First-principles data

At the r²SCAN+rVV10 level, the fcc Ir(111) / one sheet of h-BN / fcc Ir(111) junction (listed from the bottom up, matched at 13:16:13 surface cells, strained by up to 1.2%, each crystal's close-packed rows turned from the last one's by 14° then 14°, the two leads twinned, taking the sheet's zigzag rows) (remark: the same calculation in r2SCAN missed its lab check; an idealized interface) shows a work of adhesion (between the lower Ir and the h-BN) of 0.63 J/m². According to RPBE, B20 CoSi(001) / Ti-terminated rock-salt TiN(111), 7 atomic planes thick / B20 CoSi(001) (films in order from the bottom, supercell of 5/12/5 surface cells, strained ≤ 2.4% to match, close-packed rows of each film at 7° then 7° to those of the film below) (remark: the same calculation in r2SCAN missed its lab check; an idealized interface) has a work of adhesion between the lower CoSi and the TiN of 3.44 J/m2.